We ran DFT-PBEsol on RhTi2 (space group No. 139) (uniaxially strained by -3% along [001]) and found that its density of states within about 0.2 eV of the Fermi level is 0.523 states/eV per atom, its mean Fermi velocity is 3.867 10⁵ m/s, its energy relative to the unstrained cell is 7.894 meV/atom and its uniaxial stress, positive in tension is -5.792 GPa.
When MoNbTaZrS8 (space group No. 25) is calculated with r2SCAN+D3(BJ), the formation energy is -1.28 eV per atom.